Calculations on an O atom (bonded to 1 In and 2 Ga at 1.82 to 2.11 Å) in a-InGaZnO (In:Ga:Zn = 2:3:1) (quenched structure 4, no defects) with HSE06 on r2SCAN geometries (remark: such values missed their lab check; a learned potential made the glass) yield a NQCC C_Q for ¹⁷O of 4.72 MHz.
Calculations on diffusion of Nb-site Ti via Nb vacancies in Nb (path: the lowest for long-range travel) with PBEsol (remark: a rival form or path lies close; an unconfirmed saddle; this method missed its lab check) yield an activation volume for migration (positive when the barrier increases with pressure) of -0.5 Å3.
With PBEsol on HSE06 geometries, we obtain for Co substituting for Zr (CoZr) in m-ZrO₂ (charge +2, spin 5/2, about C1 symmetry, nucleus: O with 1 Co at 1.92 Å and 3 Zr at 2.21 to 2.40 Å, 1.92 Å from the atom with the most spin) (remark: a lower, rearranged state exists; the ground state is unsure; another electronic state than HSE06's) an a_iso(¹⁷O) of -2.37 MHz, a ¹⁷O anisotropic hfi parameter (A∥ − a)/2 of 1.84 MHz, an eQV_zz/h at the ¹⁷O nucleus of -3.97 MHz and a ∫(ρ↑ − ρ↓) dV over the atom's Voronoi cell of 0.112 electrons.
With r2SCAN+rVV10, we obtain for the etch step (*N)(*O)2Si(OH) + H2O(g) + H2O(g) → (*O)2Si(OH)2 + *NH + H2O(g) (H2O breaking the Si-N back bond, with a second H2O as the proton's relay) on amorphous Si₂N₂O surface bearing 1.7 NH₂ groups, 3.4 OH groups and 3.4 NH groups per square nanometer (Si site, reactant r(Si-O) = 1.62, 1.63, 1.63 Å and r(Si-N) = 1.71 Å, rupture of the 1.71 Å bond, A_cell = 1.18 nm²) (remark: not checked against measurements; its edge-sharing tetrahedra may be unusually reactive; one patch of a glass that a learned potential made; one site of one small amorphous model; the surface is metastable, as it has a lower form) a ΣE(isolated products) − ΣE(isolated reactants) of -0.37 eV, an adsorbed product complex energy with respect to the isolated reactants of -1.02 eV and an energy required to desorb the volatile reaction product of 0.65 eV.